amorphous In-Zn oxide (In:Zn = 5:1), In atom (bonded to 5 O; 3.80 Å from the defect) at interstitial H (charge -1; as H on metal; nearest metals In at 1.9 Å, In at 2.0 Å, In at 2.9 Å, Zn at 3.1 Å and Zn at 3.4 Å) / r2SCAN (remark: not checked against measurements; a learned potential made the glass; usually not the lowest form at this charge; without the cell's charged background, about 0.2 eV higher per unit of positive charge; with the core hole its sign may differ) / initial-state contribution to the In 1s binding energy shift from the average over In atoms in the defect-free film 0.11 eV / ΔEB(In 1s, initial state) with respect to the same site in the defect-free cell 0.11 eV
amorphous InGaZnO_x (In/Ga/Zn molar ratio 10/1/1), In atom (bonded to 5 O; to 6 O without the defect; 2.17 Å from the defect) at an O vacancy (charge 0; the missing O was bonded to 3 In; nearest metals In at 2.1 Å, In at 2.2 Å, In at 2.8 Å, In at 3.6 Å and In at 3.6 Å) / r2SCAN (remark: not checked against measurements; a learned potential made the glass; it may ionize in a larger cell; includes a lasting rearrangement of the glass; with the core hole its sign may differ) / initial-state contribution to the In 1s binding energy shift from the average over In atoms in the defect-free film 0.11 eV / ΔEB(In 1s, initial state) with respect to the same site in the defect-free cell 0.73 eV
amorphous InGaZnO_x (In/Ga/Zn molar ratio 3/1/1), In atom (neighbours O at 2.10, 2.11, 2.14 and 2.20 Å; H at 1.83 Å; nearest metal In at 3.18 Å; 1.83 Å from the defect) at an O vacancy holding one H (charge +1; as H on metal; the missing O was bonded to 3 In and 1 Zn; nearest metals In at 2.1 Å, In at 2.2 Å, Zn at 2.2 Å, In at 2.4 Å and Ga at 2.9 Å) / r2SCAN (remark: not checked against measurements; a learned potential made the glass; without the cell's charged background, about 0.2 eV higher per unit of positive charge; with the core hole its sign may differ) / initial-state contribution to the In 1s binding energy shift from the average over In atoms in the defect-free film 0.32 eV / ΔEB(In 1s, initial state) with respect to the same site in the defect-free cell 0.10 eV
amorphous InGaZnO_x (In/Ga/Zn molar ratio 3/2/1), In atom (bonded to 5 O; 3.94 Å from the defect) at an O vacancy (charge +2; the missing O was bonded to 1 In and 2 Ga; nearest metals Ga at 1.7 Å, In at 2.3 Å, Ga at 2.9 Å, Ga at 3.0 Å and In at 3.5 Å) / r2SCAN (remark: not checked against measurements; a learned potential made the glass; without the cell's charged background, about 0.2 eV higher per unit of positive charge; with the core hole its sign may differ) / initial-state contribution to the In 1s binding energy shift from the average over In atoms in the defect-free film 0.45 eV / ΔEB(In 1s, initial state) with respect to the same site in the defect-free cell 0.12 eV
amorphous In-Ga oxide (In:Ga = 2:1), In atom (bonded to 6 O; 3.50 Å from the defect) at an O vacancy holding two H (charge 0; as two H on metals; the missing O was bonded to 1 In and 2 Ga; nearest metals Ga at 2.0 Å, Ga at 2.1 Å, In at 2.4 Å, In at 2.9 Å and Ga at 3.6 Å) / r2SCAN (remark: not checked against measurements; a learned potential made the glass; with the core hole its sign may differ) / initial-state contribution to the In 1s binding energy shift from the average over In atoms in the defect-free film 0.47 eV / ΔEB(In 1s, initial state) with respect to the same site in the defect-free cell 0.12 eV
non-crystalline In₂O₃, In atom (with a share of the trapped electrons; neighbours O at 2.06, 2.14, 2.15, 2.24 and 2.28 Å; nearest metal In at 3.04 Å; 2.02 Å from the defect) at an O vacancy (charge 0; the missing O was bonded to 4 In; nearest metals In at 1.9 Å, In at 2.0 Å, In at 2.4 Å, In at 2.5 Å and In at 3.6 Å) / r2SCAN (remark: not checked against measurements; a learned potential made the glass; it may ionize in a larger cell; with the core hole its sign may differ) / initial-state contribution to the In 1s binding energy shift from the average over In atoms in the defect-free film 0.01 eV / ΔEB(In 1s, initial state) with respect to the same site in the defect-free cell 0.31 eV
amorphous InGaZnO_x (In/Ga/Zn molar ratio 2/3/1), In atom (bonded to 5 O; 3.21 Å from the defect) at an O vacancy holding two H (charge 0; as two H on metals; the missing O was bonded to 1 In and 2 Ga; nearest metals Ga at 2.0 Å, In at 2.1 Å, Ga at 2.5 Å, In at 3.0 Å and Ga at 3.4 Å) / r2SCAN (remark: not checked against measurements; a learned potential made the glass; with the core hole its sign may differ) / initial-state contribution to the In 1s binding energy shift from the average over In atoms in the defect-free film 0.20 eV / ΔEB(In 1s, initial state) with respect to the same site in the defect-free cell 0.01 eV
amorphous In-Zn mixed oxide with a molar In-to-Zn ratio of 2:1, In atom (bonded to 5 O; to 6 O without the defect; 2.54 Å from the defect) at an O vacancy (charge +2; the missing O was bonded to 4 In; nearest metals In at 2.1 Å, In at 2.3 Å, In at 2.5 Å, In at 2.6 Å and In at 3.3 Å) / r2SCAN (remark: not checked against measurements; a learned potential made the glass; without the cell's charged background, about 0.2 eV higher per unit of positive charge; with the core hole its sign may differ) / initial-state contribution to the In 1s binding energy shift from the average over In atoms in the defect-free film 0.23 eV / ΔEB(In 1s, initial state) with respect to the same site in the defect-free cell 0.27 eV